Calculated properties

1. monoclinic SrMg₃PbN₄ (space group Cm, #8): HSE06 hybrid DFT calculated E_gap 1.36 eV